Calculated properties

PBEsol run on In1 Nb1 Ta1 [I4mm] finished: formation energy = 0.05 eV per atom
vdW-DF-C09 run on Ba1 Na2 Si1 Te4 [I-42m] finished: formation energy = -0.89 eV per atom
MACE-MPA-0 (machine-learned potential) run on Al1 Ga1 La1 Y1 [Amm2] finished: formation energy = -0.51 eV per atom
PET-OMat-S (machine-learned potential) run on Ge1 Ta1 Y1 [P4/nmm] finished: formation energy = -0.61 eV per atom
r2SCAN run on half-Heusler HfPtGe finished: formation energy = -1.07 eV per atom
HSE06 run on Sn2Cd3SSe4 [R3m] finished: formation energy = -0.52 eV per atom
r²SCAN+D3(BJ) run on Al1 Cl2 In1 O2 [Pmm2] finished: formation energy = -2.09 eV per atom
r²SCAN+rVV10 run on In2GaAlO6 [P-6m2] (remark: doubtful: it includes the strain energy of another functional's geometry) finished: formation energy = -2.35 eV per atom
r2SCAN run on Cu1 Hf2 P3 [P-4m2] finished: formation energy = -0.85 eV per atom
LDA run on MgCdZn3S5 [R3m] finished: formation energy = -0.96 eV per atom
PBEsol run on Ba2 O6 Ta1 Zr1 [Fm-3m] finished: formation energy = -3.23 eV per atom
r2SCAN run on Ag1 Au1 Be1 S4 Si1 [I-4] finished: formation energy = -0.59 eV per atom
mBEEF run on tetragonal yttrium niobate (remark: doubtful: it includes the strain energy of another functional's geometry) finished: formation energy = -3.52 eV per atom
r2SCAN run on Ba2LaSbO6 [Fm-3m] finished: formation energy = -2.85 eV per atom
MACE-MPA-0 (machine-learned potential) run on AgCuCdSiS4 [I-4] finished: formation energy = -0.48 eV per atom
LDA run on Ru2 Ti1 Y1 [P4/mmm] finished: formation energy = -0.49 eV per atom